Calculations on Tl3Ni2F7 in Cmmm with r²SCAN+U+rVV10 shifted to the HSE06 gap yield a refractive index at 589 nm (along a) of 1.98, a refractive index at 589 nm (along b) of 1.99 and a refractive index at 589 nm (along c) of 1.92. With r2SCAN, we obtain for TiNi3Se2S2 in Cmm2 a log moment slope with log volume of 1.36 and a hydrostatic bulk modulus of 37.5 GPa. With r2SCAN, we obtain for Rh2Ca3Sr2 in C2/m a theoretical band gap of 0.00 eV. Calculations on Au3PdBa2Ge4 in P-4m2 with r2SCAN yield a unscreened plasma energy of free electrons of 4.55 eV, a least unscreened plasma energy over polarisations of 2.84 eV, a lowest plasmon of 12.06 eV, a plasmonic quality −ε1/ε2 at 633 nm of 0.25, a sunlight absorbed by an opaque piece of 40 % and a daylight through a 10 nm film of 35 %. Calculations on L10 ZnPt in P4/mmm with r2SCAN yield a colour CIELAB (L*) of 80, a colour CIELAB (a*) of 1, a colour CIELAB (b*) of 8 and a colour CIELAB (C*) of 8. Calculations on Fe8Mo3Ta in P3m1 with r2SCAN yield a magnetisation of 1.54 T and a spin polarisation at Fermi level of 2 %. Calculations on Al4Ba2Ge3Si in P-4m2 with r2SCAN yield a plasma frequency of 5.48 eV, a rms Fermi velocity of 8.67 ×10⁵ m/s, a resistivity times mean free path of 15.9 ×10⁻¹⁶ Ω m², a lowest plasma frequency of 1.53 eV, a highest plasma frequency of 6.63 eV and a resistivity times mean free path along best axis of 11.2 ×10⁻¹⁶ Ω m². With r²SCAN+rVV10, we obtain for Eu3O5H4 in P-3m1 a reflectance (450 nm) of 9 %, a reflectance (550 nm) of 11 %, a reflectance (633 nm) of 11 % and a reflectance (650 nm) of 11 %.